First-principles data

According to PET-OMat-S (machine-learned potential), Ti6IrBi in Pm-3 has a longitudinal sound velocity vl (polycrystalline) of 4.840 km s⁻¹, a polycrystalline shear wave velocity of 2.363 km s⁻¹ and a θD from elastic constants of 306.7 K.
According to hybrid DFT (HSE06), HfMgN2 in No. 156 has a V/N of 12.4 Å^3/atom.
At the hybrid DFT (HSE06) level, UAgSn in P63/mmc shows a magnetic moment per atom of 0.96 Bohr magnetons per atom.
At the hybrid DFT (HSE06) level, GaNiO6Si2 in No. 146 (ordered, space group R3, 23% unlike pairs) shows a magnetic moment per atom of 0.20 Bohr magnetons per atom.
At the PET-OMat-S (machine-learned potential) level, Cd3MgSe5Sn in No. 160 shows a bulk modulus of 56 GPa.
At the hybrid DFT (HSE06) level, As2Ge2Mg2PSb in No. 1 shows a V/N of 25.4 Å^3/atom.
At the DFT-PBEsol level, Ge6SnS3Se4 in Cm shows a density of 5.316 g/cc, a mean NN distance of 2.601 angstrom, a length of lattice vector a of 17.28 angstrom, a b-axis lattice constant of 3.896 angstrom, a lattice parameter c of 9.586 angstrom and a cell angle beta (conventional cell) of 110.7 °.
At the hybrid DFT (HSE06) level, Mg4SeTe4Zn in No. 119 (at the lattice parameters of Cd4ZnSeTe4) shows a computed energy band gap of 2.65 eV.
According to BEEF-vdW, GeMn4SiTa2 in No. 123 (remark: doubtful) has a ΔHf of -0.24 eV/atom.
At the PBEsol+DMFT level, CoIr2Zr4 in No. 166 (ε_biax = -1% in the (0001) plane) shows a maximum dynamically screened moment of a d shell in the paramagnetic state of 0.646 μB, an instantaneous d-shell moment (maximum over sites) of 1.544 μB and a QP mass enhancement of 1.477.
According to hybrid DFT (HSE06), NiSb2Se6 in No. 12 has an electronic density of states near the Fermi level (within about 0.2 eV) of 0.336 states/eV per atom.
At the r²SCAN+D3(BJ) level, C12F8N4S2 in No. 12 shows a minimum first-shell distance around F of 1.302 angstrom and a distance from fluorine to the furthest atom in its first coordination sphere of 1.322 angstrom.
According to hybrid DFT (HSE06), TiNi5 in P63/mmc has a computed energy band gap of 0.00 eV.
At the DFT-PBEsol level, Ca3Sc3Sn2TaO14 in P321 (at 3 GPa) shows a V/N of 13.5 Å^3/atom.
At the r²SCAN+D3(BJ) level, C6Cl3F3 in No. 15 shows a V/N of 15.1 Å^3/atom.
According to HSE06+BSE, CaF6Si in No. 148 (uniaxial [0001] strain of -1%) has an Eb^exc of the direct-exciton ground state of 2.200 eV, a 589 nm reflectivity of 2.902 %, a 589 nm refractive index of 1.411, a 193 nm refractive index of 1.575 and a k (193 nm) of 0.000.